DFT results

At the r2SCAN+U level, Mn3O4(OH)2 [C2/m] shows a V/N of 9.0 Å3/atom.
At the r2SCAN meta-GGA level, CoV3S8 [P63mc] shows a V/N of 17.3 Å3/atom.
At the r2SCAN+rVV10 level, C30H30ClNO6S [P1] shows a V/N of 9.8 Å3/atom.
According to r2SCAN+U+rVV10, TlPuVCl6 [P-31c] has a V/N of 29.9 Å3/atom.
At the r2SCAN meta-GGA level, AgMgScF6 [P-31c] shows a V/N of 14.0 Å3/atom.
According to r2SCAN+rVV10, GdSCl [P21/c] has a V/N of 25.0 Å3/atom.
According to r2SCAN+U+rVV10, TlVI3 [C2/c] has a V/N of 35.4 Å3/atom.
According to r2SCAN meta-GGA, MgZr3 [Pmmn] has a V/N of 22.7 Å3/atom.
At the r2SCAN meta-GGA level, TbMn2Si2 [I4/mmm] shows a V/N of 16.6 Å3/atom.
According to r2SCAN+rVV10, SrCuScTeSe2 [Cmcm] has a V/N of 24.7 Å3/atom.
According to r2SCAN+U+rVV10, Ag3MoCl8 [C222] has a V/N of 24.1 Å3/atom.
According to r2SCAN meta-GGA, IrAlSi [Amm2] has a V/N of 14.5 Å3/atom.